Task: estimate the DFT (r2SCAN) result for Mg₂LaZn₂ in Fmmm, no. 69.
Answer: mean atomic volume 23 Å3/atom

Q: What does PET-MAD-S 1.6 (machine-learned potential) give for ordered Ga₀.₇₅Al₀.₂₅N in P3m1, no. 156?
A: The mean atomic volume is 11 Å3/atom.